DFT results

crystal  symmetry  functional  calculated bandgap energy [eV]  measured
HfSiO4  Cmmm  r²SCANh  3.34  HfSiO4 (amorphous): band gap = 6.0 eV